Computed values

Compound & Symmetry & Case & Theory & Remark & Result \\
\hline
Ir & Fm-3m & free-standing 0.95 nm thick (110) film, 7 atomic layers, 300 K, current along [1-10] & PBEsol + non-self-consistent spin-orbit coupling on rescaled r2SCAN geometries & not checked against measurements & ballistic conductance divided by width (G_b/W) 17.6 G₀/nm; ballistic conductance normalised to cross-sectional area 1.44 ×10¹⁵ S/m²; specific ballistic conductance (G/A) divided by its bulk value 0.741; conductivity normalised by its bulk value at the same constant τ 0.445 \\
WSi2 & I4/mmm & free-standing 0.68 nm thick (110) film, 3 atomic layers, with 5.6 O atoms/nm² adsorbed in an ordered layer on the top face, 300 K, current along [1-10] & DFT-r2SCAN & not checked against measurements & Sharvin conductance per unit width with E_F shifted by -0.2 eV 5.90 G₀/nm; Sharvin conductance per unit width with E_F shifted by -0.1 eV 6.86 G₀/nm; Sharvin conductance per unit width with E_F shifted by +0.1 eV 4.44 G₀/nm; Sharvin conductance per unit width with E_F shifted by +0.2 eV 3.45 G₀/nm \\